Computed values

HSE06 ΔSCF on r2SCAN geometries run on amorphous Ga-Zn oxide (Ga:Zn = 1:1), Zn atom (with a share of the trapped electrons; neighbours O at 1.93, 2.08 and 2.11 Å; nearest metal Ga at 2.39 Å; 1.62 Å from the defect) at an O vacancy with one H 2.4 Å away (charge -1; as H on metal; the missing O was bonded to 1 Ga and 2 Zn; the metals nearest to the vacant site are Ga at 1.4 Å, Zn at 1.6 Å, Zn at 1.7 Å, Ga at 3.3 Å and Ga at 3.4 Å) (remark: not checked against measurements; a learned potential made the glass; metals trap two of the electrons; without the cell's charged background, about 0.2 eV higher per unit of positive charge) finished: Zn 2p XPS binding energy shift vs. the mean over Zn atoms in the defect-free film = 0.33 eV